Simulation summary

compound	system	theory	remark	initial-state σ(ΔEB) of Zn 1s across atoms [eV]	lowest Zn 1s binding energy relative to the mean over Zn atoms (initial state) [eV]	highest initial-state Zn 1s binding energy minus the mean for the same atoms [eV]
non-crystalline In–Ga–Zn oxide with [In]:[Ga]:[Zn] = 3:1:1	14 Zn atoms, defect-free, quenched sample 5	DFT-r2SCAN	not checked against measurements; a learned potential made the glass	0.29	-0.48	0.64